Simulation summary

| Compound | Case | Method | Average bond distance between Ga and the amine N of the ligand [Å] | Mean Ga–O(water) bond distance [Å] | Number of solute–H···OH₂ hydrogen bonds to the outer waters | nHB accepted from outer-shell waters |
|---|---|---|---|---|---|---|
| triply charged cation [Ga(C₄H₁₃N₃)(H₂O)₃]³⁺ in water | octahedral, singlet, ligand bound by 3 amine N; ligand, in any protonation state: diethylenetriamine | B3LYP-D4/C-PCM with 12 explicit outer waters | 2.078 | 2.029 | 10 | 2 |